Relaxed structures from a DFT study of these cases:
- an O vacancy with added H near the interface of amorphous HfO2 on monolayer MoS2
- an O vacancy near the interface of amorphous HfO2 on monolayer MoS2

They can include metastable forms and reference structures, such as a clean host or a free molecule. Learned potentials proposed many of the starting structures, and made any amorphous part.

A periodic cell (H9Hf46Mo16O95S32, charge +3), relaxed in r2SCAN+rVV10:
198
Lattice="12.6898 0 0 0 10.9897 0 0 0 19.6023" pbc="T T T"
S 7.773 1.417 1.507
S 11.002 1.42 1.533
S 9.395 4.138 1.508
S 12.596 4.143 1.536
S 6.184 4.16 1.545
S 1.483 6.907 1.537
S 7.772 6.906 1.497
S 10.99 6.89 1.471
S 9.397 9.68 1.492
S 12.604 9.68 1.495
S 1.478 1.423 1.579
S 4.61 1.431 1.583
S 3.043 4.163 1.608
S 4.599 6.929 1.585
S 3.062 9.681 1.554
S 6.196 9.677 1.555
Mo 9.378 5.992 3.03
Mo 11 8.737 3.014
Mo 3.04 0.499 3.144
Mo 6.217 0.505 3.112
Mo 9.378 0.507 3.05
Mo 12.571 0.49 3.106
Mo 7.799 3.25 3.068
Mo 4.633 3.257 3.149
Mo 10.982 3.256 3.086
Mo 3.041 6.002 3.142
Mo 6.215 6 3.095
Mo 12.568 5.991 3.066
Mo 1.468 8.741 3.082
Mo 7.801 8.739 3.055
Mo 4.633 8.754 3.126
Mo 1.459 3.246 3.152
S 7.815 1.429 4.636
S 10.935 1.41 4.62
S 9.383 4.182 4.619
S 7.823 6.919 4.614
S 10.948 6.907 4.563
S 9.414 9.631 4.556
S 12.561 9.627 4.603
S 1.441 1.4 4.704
S 4.64 1.413 4.692
S 3.049 4.18 4.725
S 6.25 4.178 4.66
S 12.54 4.189 4.658
S 1.434 6.919 4.66
S 4.651 6.918 4.678
S 3.034 9.639 4.677
S 6.248 9.654 4.666
H 11.235 7.877 6.651
H 8.877 10.021 6.671
H 5.045 1.283 7.043
H 8.942 3.473 7.131
O 12.008 7.803 7.226
O 11.769 10.685 7.169
O 11.93 2.51 7.315
O 9.011 10.697 7.346
Hf 10.553 1.162 7.432
H 6.2 5.459 7.36
O 6.686 6.285 7.521
O 3.454 6.568 7.627
O 5.263 3.898 7.846
O 8.849 2.878 7.898
O 1.793 9.914 7.907
O 4.179 9.915 7.906
O 5.137 1.187 8.011
O 1.287 4.865 7.95
O 2.575 2.66 8.107
Hf 3.446 4.672 8.181
Hf 2.853 0.598 8.405
Hf 12.544 6.163 8.352
O 11.158 4.803 8.464
O 7.498 8.902 8.514
Hf 12.565 9.486 8.468
Hf 3.137 8.261 8.553
Hf 6.676 2.746 8.678
Hf 0.56 3.023 8.656
Hf 5.953 10.152 8.79
O 1.13 7.703 8.958
O 7.373 0.685 9.186
O 0.912 1.091 9.266
Hf 7.156 6.934 9.27
O 10.408 0.669 9.362
O 9.136 6.366 9.395
O 10.683 8.813 9.448
Hf 9.06 9.994 9.393
O 5.192 7.998 9.475
O 7.426 4.482 9.589
Hf 9.586 4.345 9.687
O 3.619 5.145 10.137
O 3.142 0.265 10.292
O 12.226 6.427 10.361
O 0.419 9.744 10.439
O 5.911 2.542 10.479
O 11.248 3.121 10.462
O 1.018 3.719 10.513
O 2.948 8.203 10.643
O 5.727 10.529 10.7
O 8.591 2.662 10.857
O 8.417 8.472 10.851
Hf 10.167 7.29 10.97
O 6.36 6.196 11.093
Hf 4.476 6.913 11.226
Hf 0.811 7.908 11.181
Hf 1.122 0.551 11.254
Hf 10.295 1.536 11.253
O 8.827 10.919 11.255
Hf 7.043 1.027 11.381
O 10.274 5.258 11.407
Hf 6.734 4.151 11.622
Hf 2.769 3.994 11.716
Hf 12.236 4.633 11.73
Hf 4.021 10.202 11.869
O 1.461 5.558 12.029
O 11.619 8.172 12.099
O 12.029 0.791 12.186
O 1.998 2.146 12.305
O 4.836 4.152 12.387
O 5.101 8.535 12.407
O 2.078 10.275 12.487
Hf 8.237 9.272 12.758
O 4.61 0.655 12.951
O 6.903 2.408 12.97
O 8.155 4.681 13.004
O 9.277 7.368 12.99
O 1.486 7.927 13.032
O 3.708 6.49 13.081
O 7.099 10.849 13.133
O 9.783 1.71 13.22
O 12.367 3.541 13.386
O 9.941 9.826 13.48
O 12.175 6.13 13.682
O 2.698 4.099 13.767
Hf 11.127 0.379 14.145
Hf 1.736 6.129 14.065
Hf 11.037 7.946 14.086
O 5.998 5.932 14.19
Hf 1.339 2.538 14.265
Hf 8.539 3.029 14.274
Hf 4.974 7.709 14.311
O 7.138 8.302 14.338
Hf 5.907 0.897 14.449
Hf 8.036 6.288 14.398
Hf 1.579 9.475 14.41
Hf 4.619 4.48 14.511
O 12.229 9.623 14.497
O 1.743 0.523 14.743
O 3.535 9.088 14.822
O 4.742 2.478 15.134
O 9.984 6.176 15.144
Hf 11.553 4.789 15.24
O 12.434 1.723 15.373
O 10.194 3.256 15.435
O 0.916 4.586 15.406
O 1.272 7.578 15.402
O 7.511 1.798 15.504
O 7.798 4.529 15.497
O 3.447 5.934 15.471
O 5.681 10.329 15.65
O 10.15 0.544 15.81
O 9.941 8.711 15.857
O 2.233 2.592 16.175
O 5.23 7.821 16.334
O 11.96 6.535 16.472
O 7.831 6.939 16.45
O 5.26 4.503 16.593
Hf 7.048 8.898 16.581
O 1.617 9.665 16.677
Hf 1.259 0.698 16.793
Hf 3.881 9.511 16.849
Hf 11.204 2.074 17.07
Hf 4.216 2.444 17.125
Hf 10.136 7.12 17.124
O 8.057 10.536 17.107
O 11.79 4.071 17.208
O 3.326 0.522 17.34
Hf 7.189 5.073 17.326
Hf 0.783 7.741 17.301
O 12.038 0.109 17.425
Hf 1.191 3.991 17.369
Hf 10.222 10.184 17.368
Hf 7.733 1.552 17.493
Hf 3.782 6.004 17.472
O 3.056 7.92 17.812
O 5.797 1.568 17.921
O 1.605 5.939 17.884
O 11.562 8.472 17.959
O 0.506 2.2 18.058
O 7.829 3.436 18.113
O 3.236 4.01 18.062
O 5.638 9.438 18.131
O 9.718 1.25 18.204
O 9.129 5.671 18.231
O 8.889 8.524 18.226
O 5.662 6.102 18.498
H 5.827 10.298 18.538
H 9.509 4.894 18.659
H 5.831 6.886 19.036
H 8.75 8.356 19.165

A periodic cell (H9Hf46Mo16O95S32, charge +3), relaxed in r2SCAN+rVV10:
198
Lattice="12.6898 0 0 0 10.9897 0 0 0 19.6023" pbc="T T T"
S 7.755 1.481 1.511
S 10.98 1.488 1.533
S 6.17 4.217 1.548
S 9.375 4.2 1.516
S 12.573 4.207 1.536
S 10.968 6.95 1.47
S 1.463 6.969 1.531
S 7.755 6.965 1.496
S 3.045 9.743 1.544
S 9.376 9.746 1.486
S 12.583 9.744 1.487
S 1.459 1.489 1.571
S 4.594 1.494 1.573
S 3.026 4.225 1.602
S 4.585 6.989 1.578
S 6.177 9.743 1.55
Mo 9.36 6.056 3.036
Mo 7.781 8.801 3.048
Mo 10.981 8.8 3.008
Mo 3.026 0.565 3.133
Mo 6.194 0.57 3.111
Mo 9.36 0.571 3.052
Mo 12.553 0.556 3.098
Mo 1.441 3.309 3.146
Mo 4.614 3.313 3.145
Mo 7.78 3.31 3.075
Mo 10.962 3.32 3.09
Mo 3.024 6.064 3.136
Mo 6.196 6.06 3.093
Mo 12.55 6.056 3.063
Mo 1.45 8.806 3.074
Mo 4.615 8.816 3.118
S 9.393 9.691 4.547
S 7.794 1.486 4.639
S 10.923 1.472 4.625
S 9.363 4.246 4.625
S 7.8 6.984 4.614
S 10.933 6.974 4.565
S 12.543 9.694 4.592
S 1.426 1.463 4.695
S 4.617 1.474 4.692
S 3.03 4.24 4.72
S 6.226 4.237 4.661
S 12.526 4.254 4.656
S 1.419 6.984 4.653
S 4.631 6.982 4.673
S 3.017 9.706 4.667
S 6.227 9.716 4.659
H 11.345 8.052 6.599
H 8.904 10.008 6.665
H 8.819 3.45 7.12
O 12.094 7.946 7.199
O 11.88 10.827 7.174
Hf 10.54 1.172 7.437
H 6.187 5.424 7.369
O 9.076 10.666 7.35
O 11.794 2.704 7.46
O 6.675 6.253 7.511
O 3.398 6.535 7.593
H 11.188 4.104 7.677
O 5.202 3.897 7.84
O 4.265 9.824 7.846
O 8.79 2.857 7.893
O 1.895 9.886 7.916
O 1.181 4.828 7.993
O 2.589 2.626 8.118
O 5.104 1.124 8.219
Hf 3.41 4.655 8.173
O 10.903 4.951 8.154
Hf 12.553 6.245 8.287
Hf 3.071 0.577 8.356
Hf 3.185 8.229 8.548
O 7.51 8.903 8.525
Hf 12.671 9.607 8.492
Hf 6.528 2.615 8.642
Hf 0.634 2.893 8.723
Hf 5.986 10.227 8.774
O 1.135 7.689 8.946
O 7.457 0.683 9.199
O 0.889 0.966 9.244
Hf 7.109 6.944 9.25
O 10.443 0.656 9.354
O 9.086 6.35 9.415
O 10.716 8.796 9.445
Hf 9.089 9.972 9.405
O 5.171 7.911 9.478
O 7.379 4.428 9.592
Hf 9.462 4.335 9.678
O 3.601 5.115 10.131
O 3.168 0.216 10.275
O 11.252 3.158 10.327
O 12.189 6.336 10.256
O 5.924 2.5 10.517
O 1.039 3.617 10.534
O 0.462 9.686 10.487
O 2.948 8.15 10.64
O 5.801 10.486 10.712
O 8.633 2.685 10.896
O 8.436 8.479 10.861
Hf 10.151 7.269 10.953
O 6.369 6.177 11.101
Hf 10.334 1.555 11.227
Hf 4.475 6.865 11.234
Hf 0.823 7.813 11.158
Hf 1.177 0.497 11.255
O 8.887 10.929 11.261
Hf 7.087 1.012 11.395
O 10.261 5.226 11.384
Hf 6.731 4.13 11.617
Hf 2.786 3.956 11.722
Hf 12.224 4.598 11.703
Hf 4.069 10.177 11.849
O 1.444 5.543 11.981
O 11.642 8.076 12.071
O 12.064 0.795 12.153
O 2.053 2.101 12.316
O 4.829 4.142 12.382
O 5.108 8.497 12.405
O 2.142 10.256 12.503
Hf 8.258 9.254 12.766
O 4.654 0.624 12.941
O 6.916 2.393 12.98
O 8.158 4.666 13.004
O 9.285 7.343 12.985
O 1.485 7.905 13.011
O 3.701 6.464 13.1
O 9.818 1.704 13.203
O 7.146 10.841 13.152
O 12.38 3.498 13.338
O 9.98 9.79 13.455
O 12.183 6.088 13.678
O 2.689 4.086 13.756
Hf 11.146 0.359 14.119
Hf 1.728 6.105 14.05
Hf 11.051 7.915 14.072
O 6 5.907 14.198
Hf 1.35 2.505 14.255
Hf 8.551 3.01 14.264
Hf 4.984 7.689 14.311
O 7.148 8.279 14.336
Hf 8.042 6.264 14.393
Hf 1.596 9.447 14.396
Hf 5.923 0.876 14.454
Hf 4.616 4.464 14.518
O 12.247 9.595 14.467
O 1.751 0.493 14.739
O 3.542 9.05 14.833
O 4.748 2.456 15.127
O 9.993 6.155 15.137
Hf 11.556 4.765 15.245
O 12.442 1.701 15.354
O 10.205 3.231 15.431
O 0.913 4.547 15.391
O 1.271 7.548 15.39
O 7.528 1.781 15.504
O 7.814 4.507 15.496
O 3.432 5.889 15.484
O 5.687 10.3 15.645
O 10.168 0.512 15.783
O 9.96 8.685 15.841
O 2.245 2.565 16.162
O 5.238 7.791 16.335
O 7.842 6.918 16.449
O 11.967 6.5 16.473
O 5.268 4.477 16.591
Hf 7.054 8.874 16.581
O 1.625 9.634 16.671
Hf 1.271 0.667 16.784
Hf 3.888 9.479 16.852
Hf 11.216 2.046 17.054
Hf 4.224 2.415 17.121
Hf 10.145 7.098 17.118
O 8.068 10.513 17.089
O 11.798 4.041 17.207
O 3.332 0.494 17.337
Hf 7.198 5.051 17.323
Hf 0.793 7.712 17.294
Hf 10.234 10.16 17.349
O 12.049 0.083 17.408
Hf 1.199 3.962 17.357
Hf 7.743 1.529 17.49
Hf 3.786 5.971 17.478
O 3.059 7.889 17.812
O 5.805 1.537 17.91
O 1.61 5.907 17.881
O 11.577 8.448 17.946
O 0.517 2.171 18.044
O 7.834 3.413 18.111
O 3.241 3.975 18.061
O 5.648 9.41 18.131
O 9.73 1.223 18.185
O 9.139 5.65 18.224
O 8.909 8.508 18.222
O 5.668 6.072 18.5
H 5.834 10.268 18.542
H 9.519 4.875 18.658
H 5.835 6.849 19.05
H 8.774 8.339 19.161

A periodic cell (H9Hf46Mo16O95S32, charge +1), relaxed in r2SCAN+rVV10:
198
Lattice="12.6898 0 0 0 10.9897 0 0 0 19.6023" pbc="T T T"
S 2.164 1.787 1.355
S 11.644 1.757 1.38
S 0.581 4.505 1.39
S 11.648 7.245 1.412
S 2.16 7.269 1.447
S 0.56 10.032 1.35
S 10.035 10.02 1.427
S 5.304 1.784 1.499
S 8.439 1.789 1.501
S 3.722 4.545 1.481
S 6.877 4.546 1.541
S 10.047 4.507 1.47
S 8.435 7.261 1.538
S 6.876 10.046 1.532
S 3.758 10.061 1.451
S 5.31 7.318 1.575
Mo 0.595 0.88 2.881
Mo 2.13 3.552 2.944
Mo 11.672 9.111 2.936
Mo 3.655 0.903 2.977
Mo 10.082 0.861 2.985
Mo 11.685 3.584 2.963
Mo 0.56 6.343 2.969
Mo 10.077 6.35 3.012
Mo 2.132 9.141 2.962
Mo 6.883 0.875 3.089
Mo 5.276 3.608 3.065
Mo 8.481 3.61 3.062
Mo 3.702 6.372 3.06
Mo 6.874 6.366 3.116
Mo 5.287 9.144 3.09
Mo 8.479 9.112 3.051
S 11.757 1.759 4.492
S 0.578 4.461 4.513
S 11.685 7.287 4.498
S 10.127 10.013 4.524
S 0.579 10.094 4.482
S 5.207 1.778 4.6
S 8.531 1.774 4.614
S 3.641 4.485 4.577
S 6.88 4.506 4.638
S 10.124 4.513 4.568
S 2.09 7.313 4.557
S 8.516 7.276 4.623
S 6.895 10.03 4.642
S 3.622 10.111 4.569
S 5.261 7.297 4.655
S 2.36 2.126 6.649
H 8.432 10.012 6.724
H 4.638 2.924 7.019
H 10.904 7.365 7.074
H 8.707 3.248 7.195
H 6.17 5.338 7.197
O 11.68 10.559 7.235
O 11.799 7.412 7.433
O 8.9 10.568 7.352
Hf 10.422 1.019 7.523
O 11.688 2.481 7.493
O 6.443 6.197 7.532
O 5.069 3.585 7.605
O 3.384 6.488 7.587
O 1.267 4.724 7.693
O 4.043 9.65 7.859
O 8.657 2.653 7.961
O 1.659 9.639 7.969
Hf 3.237 4.612 8.199
Hf 2.859 0.341 8.327
O 4.944 0.942 8.271
Hf 0.676 2.787 8.433
O 10.709 4.875 8.391
Hf 12.397 9.19 8.41
O 7.296 8.829 8.496
Hf 12.456 5.752 8.616
Hf 2.983 8.064 8.647
Hf 6.452 2.356 8.747
Hf 5.715 10.044 8.887
O 1.01 7.411 9.069
O 0.879 0.989 9.232
O 7.256 0.518 9.257
Hf 6.918 6.888 9.267
O 10.207 0.561 9.414
O 10.451 8.709 9.444
Hf 8.841 9.889 9.429
O 2.69 3.081 9.543
O 7.144 4.259 9.528
O 8.816 6.288 9.477
O 5.025 7.946 9.58
Hf 9.322 4.264 9.654
O 0.29 4.139 9.943
O 3.418 5.435 10.089
O 2.947 0.035 10.317
O 0.178 9.615 10.353
O 5.68 2.373 10.545
O 11.918 6.432 10.493
O 10.844 3.065 10.612
O 2.788 8.153 10.773
O 5.563 10.425 10.816
O 8.171 8.408 10.876
O 8.275 2.508 10.956
Hf 9.94 7.223 10.988
O 6.223 6.087 11.095
Hf 0.931 0.405 11.181
Hf 0.598 7.842 11.197
Hf 10.058 1.419 11.316
Hf 4.334 6.813 11.315
O 8.615 10.8 11.325
Hf 2.654 3.882 11.426
O 9.983 5.209 11.415
Hf 6.845 0.925 11.497
Hf 6.554 4.035 11.567
Hf 11.922 4.56 11.695
Hf 3.795 10.046 11.882
O 1.251 5.321 11.964
O 1.535 2.189 12.073
O 11.378 8.165 12.148
O 11.803 0.639 12.177
O 4.596 4.163 12.24
O 4.979 8.453 12.485
O 1.817 10.142 12.483
Hf 8.012 9.174 12.796
O 4.33 0.495 13.043
O 6.598 2.331 13.047
O 7.927 4.563 13.023
O 9.036 7.278 13.013
O 1.25 7.781 13.042
O 3.49 6.433 13.153
O 6.911 10.769 13.242
O 9.554 1.588 13.281
O 12.06 3.447 13.39
O 9.712 9.723 13.535
O 11.934 6.022 13.633
O 2.53 3.91 13.673
Hf 1.537 5.962 13.998
Hf 10.82 7.836 14.094
Hf 10.934 0.254 14.151
Hf 1.086 2.48 14.156
O 5.769 5.83 14.182
Hf 8.296 2.918 14.289
Hf 7.803 6.172 14.405
Hf 4.779 7.628 14.353
O 6.933 8.196 14.406
Hf 1.364 9.35 14.396
Hf 5.647 0.77 14.496
Hf 4.382 4.356 14.455
O 12.014 9.491 14.564
O 1.482 0.438 14.668
O 3.323 9 14.834
O 4.527 2.387 15.13
O 9.743 6.048 15.144
Hf 11.322 4.672 15.188
O 0.693 4.462 15.333
O 12.21 1.648 15.359
O 1.128 7.431 15.379
O 7.286 1.681 15.527
O 9.946 3.156 15.465
O 7.561 4.418 15.515
O 3.19 5.718 15.477
O 5.459 10.185 15.701
O 9.947 0.432 15.819
O 9.677 8.603 15.876
O 2.019 2.497 16.115
O 11.736 6.479 16.374
O 5 7.682 16.378
O 7.604 6.816 16.487
O 5.035 4.388 16.588
Hf 6.844 8.778 16.628
O 1.405 9.573 16.64
Hf 1.041 0.617 16.726
Hf 3.665 9.414 16.861
Hf 10.989 1.984 17.053
Hf 3.984 2.364 17.104
Hf 9.917 7.013 17.108
O 7.842 10.427 17.142
O 11.585 3.996 17.174
Hf 0.577 7.641 17.246
O 3.102 0.428 17.305
Hf 0.981 3.889 17.312
Hf 6.953 4.954 17.342
O 11.84 0.017 17.417
Hf 10.024 10.083 17.381
Hf 7.519 1.443 17.491
Hf 3.553 5.894 17.453
O 1.371 5.841 17.846
O 2.825 7.82 17.803
O 5.57 1.467 17.88
O 11.357 8.367 17.929
O 0.306 2.112 18.018
O 7.612 3.324 18.133
O 2.993 3.903 18.061
O 9.519 1.155 18.201
O 8.906 5.577 18.247
O 5.423 9.309 18.179
O 8.704 8.433 18.254
O 5.402 5.935 18.527
H 5.625 10.163 18.59
H 9.302 4.808 18.676
H 5.551 6.679 19.132
H 8.581 8.173 19.179

A periodic cell (H9Hf46Mo16O95S32, charge +1), relaxed in r2SCAN+rVV10:
198
Lattice="12.6898 0 0 0 10.9897 0 0 0 19.6023" pbc="T T T"
S 2.216 1.748 1.372
S 11.691 1.717 1.395
S 0.631 4.466 1.399
S 11.695 7.21 1.42
S 0.609 9.996 1.365
S 10.08 9.985 1.442
S 5.355 1.746 1.523
S 8.483 1.752 1.525
S 3.774 4.504 1.498
S 10.089 4.471 1.481
S 2.215 7.231 1.459
S 3.808 10.026 1.47
S 6.921 4.508 1.561
S 8.481 7.226 1.552
S 5.36 7.279 1.595
S 6.92 10.012 1.553
Mo 0.645 0.844 2.897
Mo 11.72 9.074 2.947
Mo 10.13 0.824 3.004
Mo 3.706 0.867 2.998
Mo 2.178 3.516 2.959
Mo 11.732 3.548 2.972
Mo 0.609 6.306 2.976
Mo 10.125 6.316 3.023
Mo 2.18 9.103 2.976
Mo 6.929 0.839 3.115
Mo 5.324 3.569 3.091
Mo 8.527 3.575 3.081
Mo 3.751 6.33 3.078
Mo 6.924 6.327 3.136
Mo 5.334 9.105 3.11
Mo 8.527 9.075 3.068
S 11.806 1.726 4.509
S 0.624 4.428 4.519
S 11.736 7.248 4.507
S 10.176 9.972 4.538
S 0.625 10.055 4.495
S 5.251 1.744 4.631
S 8.585 1.739 4.638
S 3.687 4.444 4.599
S 10.175 4.479 4.579
S 8.567 7.238 4.639
S 2.137 7.274 4.569
S 3.667 10.071 4.586
S 6.928 4.47 4.662
S 5.308 7.256 4.675
S 6.941 9.99 4.662
S 2.323 2.096 6.636
H 8.377 10.072 6.7
H 10.848 7.372 7.124
H 8.587 3.316 7.19
O 11.688 10.63 7.238
O 8.9 10.583 7.325
H 6.076 5.323 7.387
O 11.756 7.425 7.449
Hf 10.385 1.045 7.494
O 11.609 2.591 7.544
O 6.511 6.18 7.537
O 1.255 4.727 7.648
O 3.397 6.454 7.588
O 5.104 3.752 7.784
H 10.958 3.951 7.828
O 4.046 9.638 7.831
O 1.65 9.613 7.94
O 8.577 2.721 7.957
Hf 3.326 4.55 8.183
O 10.653 4.823 8.237
Hf 2.847 0.32 8.296
O 4.895 0.935 8.273
Hf 0.719 2.786 8.421
Hf 12.384 9.221 8.388
O 7.296 8.827 8.488
Hf 12.543 5.788 8.584
Hf 3.009 8.044 8.612
Hf 6.305 2.442 8.66
Hf 5.713 10.051 8.871
O 1.023 7.393 9.043
O 7.225 0.522 9.239
O 0.828 0.977 9.209
Hf 6.941 6.87 9.281
O 10.174 0.606 9.379
O 8.885 6.295 9.433
O 10.445 8.754 9.432
Hf 8.816 9.918 9.405
O 2.616 3.081 9.546
O 7.162 4.349 9.608
O 5.031 7.931 9.561
Hf 9.23 4.253 9.728
O 0.21 4.174 9.868
O 3.461 5.391 10.11
O 2.912 0.042 10.297
O 0.175 9.609 10.326
O 11.901 6.445 10.45
O 5.669 2.412 10.525
O 10.823 3.082 10.589
O 2.778 8.151 10.738
O 5.529 10.437 10.797
O 8.172 8.416 10.86
O 8.293 2.557 10.958
Hf 9.945 7.254 10.97
O 6.223 6.121 11.141
Hf 0.918 0.41 11.16
Hf 0.595 7.846 11.18
Hf 10.055 1.427 11.306
Hf 4.327 6.826 11.296
O 8.614 10.82 11.304
Hf 6.834 0.941 11.427
Hf 2.679 3.879 11.439
O 9.973 5.228 11.416
Hf 6.53 4.047 11.596
Hf 11.91 4.569 11.676
O 1.242 5.298 11.931
Hf 3.772 10.059 11.866
O 1.522 2.188 12.058
O 11.383 8.169 12.136
O 11.79 0.636 12.157
O 4.593 4.134 12.283
O 4.949 8.471 12.478
O 1.787 10.126 12.458
Hf 7.996 9.182 12.78
O 4.276 0.503 13.043
O 6.602 2.321 13.023
O 7.926 4.566 13.026
O 9.029 7.285 13
O 1.248 7.769 13.02
O 3.483 6.423 13.138
O 6.874 10.769 13.182
O 9.552 1.592 13.27
O 12.046 3.446 13.363
O 9.697 9.726 13.52
O 11.923 6.019 13.611
O 2.512 3.91 13.668
Hf 1.526 5.956 13.983
Hf 10.924 0.253 14.139
Hf 1.071 2.477 14.139
Hf 10.804 7.833 14.085
O 5.757 5.831 14.189
Hf 8.284 2.914 14.282
Hf 4.767 7.631 14.336
Hf 7.792 6.176 14.397
O 6.922 8.2 14.388
Hf 1.349 9.344 14.378
Hf 5.634 0.771 14.458
Hf 4.369 4.359 14.466
O 12.001 9.488 14.548
O 1.461 0.432 14.649
O 3.306 8.996 14.821
O 4.524 2.386 15.125
O 9.731 6.049 15.131
Hf 11.308 4.67 15.174
O 12.195 1.65 15.343
O 0.676 4.458 15.317
O 1.111 7.425 15.359
O 7.272 1.675 15.512
O 9.934 3.155 15.455
O 7.55 4.418 15.509
O 3.168 5.718 15.474
O 5.451 10.188 15.673
O 9.935 0.43 15.805
O 9.67 8.602 15.865
O 2.007 2.493 16.098
O 11.723 6.478 16.356
O 4.987 7.688 16.362
O 7.595 6.822 16.478
O 5.022 4.39 16.586
Hf 6.826 8.782 16.612
O 1.391 9.569 16.621
Hf 1.029 0.614 16.709
Hf 3.65 9.41 16.845
Hf 10.977 1.982 17.041
Hf 3.973 2.356 17.095
Hf 9.907 7.012 17.1
O 7.832 10.423 17.131
O 11.572 3.995 17.16
Hf 0.565 7.637 17.23
O 3.087 0.424 17.29
Hf 0.969 3.885 17.297
Hf 6.943 4.955 17.336
O 11.829 0.014 17.399
Hf 10.013 10.081 17.37
Hf 7.503 1.44 17.478
Hf 3.538 5.889 17.45
O 1.356 5.837 17.835
O 2.809 7.818 17.787
O 5.557 1.463 17.878
O 11.352 8.362 17.917
O 0.293 2.108 18.001
O 7.599 3.32 18.12
O 2.978 3.897 18.051
O 9.507 1.151 18.187
O 8.898 5.574 18.238
O 5.408 9.319 18.16
O 8.705 8.435 18.254
O 5.39 5.937 18.519
H 5.603 10.174 18.571
H 9.294 4.808 18.672
H 5.54 6.665 19.143
H 8.594 8.179 19.181
